DFT results

PBEsol, with the gap widened to HSE06's run on WMoS4 in No. 51, carriers: electrons finished: ε_∞ (scissor-corrected to the HSE06 gap) = 10.3, total (electronic + ionic) dielectric constant with the gap shifted to that of HSE06 = 10.4
PBEsol, with the gap widened to HSE06's run on α-V2O5 in Pmmn, carriers: holes finished: ε_∞ (scissor-corrected to the HSE06 gap) = 4.6, total (electronic + ionic) dielectric constant with the gap shifted to that of HSE06 = 17.7
PBEsol, with the gap widened to HSE06's run on YAg3Se3 in R-3, carriers: electrons finished: ε_∞ (scissor-corrected to the HSE06 gap) = 8.2, total (electronic + ionic) dielectric constant with the gap shifted to that of HSE06 = 18.5
PBEsol, with the gap widened to HSE06's run on TmAgPo2 in No. 164, carriers: holes (remark: 4f levels left out) finished: ε_∞ (scissor-corrected to the HSE06 gap) = 14.5, total (electronic + ionic) dielectric constant with the gap shifted to that of HSE06 = 31.6
PBEsol, with the gap widened to HSE06's run on SiC in Pnnm, carriers: holes finished: ε_∞ (scissor-corrected to the HSE06 gap) = 6.3, total (electronic + ionic) dielectric constant with the gap shifted to that of HSE06 = 9.9
PBEsol, with the gap widened to HSE06's run on WSeS in P-6m2, carriers: holes finished: ε_∞ (scissor-corrected to the HSE06 gap) = 11.6, total (electronic + ionic) dielectric constant with the gap shifted to that of HSE06 = 11.8
PBEsol, with the gap widened to HSE06's run on MoSe2 in P-6m2, carriers: electrons finished: ε_∞ (scissor-corrected to the HSE06 gap) = 12.0, total (electronic + ionic) dielectric constant with the gap shifted to that of HSE06 = 12.4
PBEsol, with the gap widened to HSE06's run on SnSe2 (stannic selenide) in No. 166, carriers: electrons finished: ε_∞ (scissor-corrected to the HSE06 gap) = 8.5, total (electronic + ionic) dielectric constant with the gap shifted to that of HSE06 = 15.9
PBEsol, with the gap widened to HSE06's run on AlTe (aluminium monotelluride) in No. 194, carriers: electrons finished: ε_∞ (scissor-corrected to the HSE06 gap) = 7.2, total (electronic + ionic) dielectric constant with the gap shifted to that of HSE06 = 8.7
PBEsol, with the gap widened to HSE06's run on TlAlO2 in No. 155, carriers: electrons finished: ε_∞ (scissor-corrected to the HSE06 gap) = 4.9, total (electronic + ionic) dielectric constant with the gap shifted to that of HSE06 = 32.8
PBEsol, with the gap widened to HSE06's run on GeBr4 in P21/c finished: ε_∞ (scissor-corrected to the HSE06 gap) = 3.1, total (electronic + ionic) dielectric constant with the gap shifted to that of HSE06 = 3.8
PBEsol, with the gap widened to HSE06's run on Th3As4 in No. 220, carriers: electrons finished: ε_∞ (scissor-corrected to the HSE06 gap) = 22.9, total (electronic + ionic) dielectric constant with the gap shifted to that of HSE06 = 35.8
PBEsol, with the gap widened to HSE06's run on K2Ge2O3 in I213, carriers: both finished: ε_∞ (scissor-corrected to the HSE06 gap) = 4.0, total (electronic + ionic) dielectric constant with the gap shifted to that of HSE06 = 8.9
PBEsol, with the gap widened to HSE06's run on rutile-type magnesium dihydride, carriers: electrons finished: ε_∞ (scissor-corrected to the HSE06 gap) = 3.7, total (electronic + ionic) dielectric constant with the gap shifted to that of HSE06 = 10.2
PBEsol, with the gap widened to HSE06's run on ZnBe3Se4 in No. 115, carriers: holes finished: ε_∞ (scissor-corrected to the HSE06 gap) = 5.7, total (electronic + ionic) dielectric constant with the gap shifted to that of HSE06 = 7.9
PBEsol, with the gap widened to HSE06's run on Zn2GeSiN4 in No. 82, carriers: electrons finished: ε_∞ (scissor-corrected to the HSE06 gap) = 4.9, total (electronic + ionic) dielectric constant with the gap shifted to that of HSE06 = 9.5